DFT results

Within HISS, Ba1 Hf2 Pb1 S8 Sr2 [Amm2] (remark: doubtful: the cell and its end members may not have kept one structure) is found to have an energy of mixing from BaSrHfS4 and PbSrHfS4 in the Cmmm structure of -3.352 meV/atom.